{"formula": "α-cristobalite SiO2(101) with 4.9 single silanols per nm²", "case": "band of the bend of OH bonded to Si (mixed with the Si-O stretch of OH bonded to Si; motion of the slab's own bonds; the higher in wavenumber of 2 such; 2 modes per cell) at the reacting site before the step O-SiMe3* + SiCl4 → O-SiCl3* + SiMe3Cl (earlier: SiMe3(NMe2) binds at O-H and loses NMe2 as HNMe2), 1.6 nm² cell", "xc": "DFT-PBEsol", "remark": "not checked against measurements", "infrared intensity I_⊥ (per cell, field perpendicular to the surface plane) [km/mol]": 11}
{"formula": "otherwise Cl-passivated Si(001)-(2×1) surface", "case": "band of the symmetric Si-Cl stretch of Cl bonded to Si (mixed with the Si-Si stretch of SiH bonded to two Cl and Si; one mode per cell) at the reacting site after the step SiHCl3(g) → SiHCl2* + Cl* (at the two atoms of one dimer (bare Si and bare Si)), 2.4 nm² per periodic cell", "xc": "rev-vdW-DF2", "remark": "not checked against measurements; the product may have lower forms", "infrared intensity I_⊥ (per cell, field perpendicular to the surface plane) [km/mol]": 29}
{"formula": "(-111) facet of monoclinic HfO2 hydroxylated to 2.3 terminal and 2.3 bridging OH sites per nm²", "case": "band of the Hf-F stretch of F bonded to Hf and Mo (the higher in wavenumber of 2 such; 2 modes per cell) at the reacting site before the step O-MoF5* + H2O → O-MoF4(OH)* + HF (earlier: MoF6 binds at O-H and loses F as HF), 1.3 nm² per periodic cell", "xc": "DFT-PBEsol", "remark": "not checked against measurements; other bonds also changed, which the equation doesn't show; less sure, as it couples to atoms that were held", "infrared intensity I_⊥ (per cell, field perpendicular to the surface plane) [km/mol]": 45}
{"formula": "bare amorphous InGaZnO4", "case": "band of the symmetric C-H stretch of CH3 bonded to Ga (one mode per cell) at the reacting site after the step AlMe2* → AlMe* + Me* (earlier: AlMe3 monomer dissociates at its bond to Me), 1.2 nm² cell", "xc": "rev-vdW-DF2", "remark": "not checked against measurements; one small patch, and a learned potential made the glass; the product may have lower forms", "infrared intensity I_⊥ (per cell, field perpendicular to the surface plane) [km/mol]": 1.2}
{"formula": "pristine Mo(110)", "case": "band of the symmetric Mo-N stretch of N bonded to two C and two Mo (mixed with the motion of the slab's own bonds; one mode per cell) at the reacting site after the step SiMe3(NMe2) → SiMe3* + NMe2*, 1.1 nm² per periodic cell", "xc": "DFT-PBEsol", "remark": "not checked against measurements; the product may have lower forms", "infrared intensity I_⊥ (per cell, field perpendicular to the surface plane) [km/mol]": 0.8}
{"formula": "bare h-La2O3(0001)", "case": "band of the Hf-Cl stretch of Cl bonded to Hf and La (one mode per cell) at the reacting site after the step HfCl4 → HfCl3* + Cl*, 1.2 nm² per periodic cell", "xc": "rev-vdW-DF2", "remark": "not checked against measurements; other bonds also changed, which the equation doesn't show; the product may have lower forms", "infrared intensity I_⊥ (per cell, field perpendicular to the surface plane) [km/mol]": 0.5}
{"formula": "bare GaN(10-10)", "case": "band of the antisymmetric C-H stretch of CH3 bonded to N (4 modes per cell) at the reacting site after the step SiMe3(NMe2) → SiMe3* + NMe2*, 1.0 nm² cell", "xc": "rev-vdW-DF2", "remark": "not checked against measurements; the product may have lower forms", "infrared intensity I_⊥ (per cell, field perpendicular to the surface plane) [km/mol]": 56}
{"formula": "β-phase Si3N4 (0001) surface with areal densities of 6.0 NH2/nm² and 6.0 NH/nm²", "case": "band of the symmetric N-C stretch of CH3 bonded to N (2 modes per cell) at the reacting site before the step N-Hf(NH2)(NMe2)2* + NH3 → N-Hf(NH2)2(NMe2)* + HNMe2 (earlier: Hf(NMe2)4 binds at N-H and loses NMe2 as HNMe2, then NH3 replaces the grafted group's NMe2 with NH2, releasing HNMe2), 1.5 nm² per periodic cell", "xc": "DFT-PBEsol", "remark": "not checked against measurements; rough, from few k-points", "IR intensity per cell summed over both in-plane directions [km/mol]": 510}
{"formula": "hydroxylated α-Al2O3(0001) with a bridging OH density of 15.3 nm⁻²", "case": "band of the bend of OH bonded to two Al (the 2nd highest in wavenumber of 3 such; one mode per cell) at the reacting site after the step O-H* + SiPh(OMe)3 → O-SiPh(OMe)2* + MeOH, 1.4 nm² per periodic cell", "xc": "DFT-PBEsol", "remark": "not checked against measurements; the product may have lower forms", "infrared intensity I_⊥ (per cell, field perpendicular to the surface plane) [km/mol]": 36}
{"formula": "Ru(0001), with a quarter layer of O in hcp hollows (2×2)", "case": "band of the umbrella of CH3 bonded to Pt (the lower in wavenumber of 2 such; 2 modes per cell) at the reacting site after the step Pt(MeCp)Me3 → C9H15Pt* + H* (Pt(MeCp)Me3 dissociates at a C-H bond of the ring's methyl), 1.0 nm² cell", "xc": "rev-vdW-DF2", "remark": "not checked against measurements; the product may have lower forms", "infrared intensity I_⊥ (per cell, field perpendicular to the surface plane) [km/mol]": 3.9}
{"formula": "adsorbate-free Ge(100) with tilted dimers in a p(2×2) arrangement", "case": "band of the antisymmetric deformation of CH3 bonded to C (mixed with the antisymmetric deformation of CH3 bonded to N; scissor of CH2 bonded to C and N; 9 modes per cell) at the reacting site after the step Hf(NEtMe)4 → Hf(NEtMe)3* + NEtMe*, 1.3 nm² per periodic cell", "xc": "DFT-PBEsol", "remark": "not checked against measurements; another conformer than in r2SCAN+rVV10; the product may have lower forms", "infrared intensity I_⊥ (per cell, field perpendicular to the surface plane) [km/mol]": 11}